With r²SCAN, from the optical spectrum, we obtain for Sc4Mg3Cu in P4/mmm a plasma frequency of the Drude term of 3.67 eV.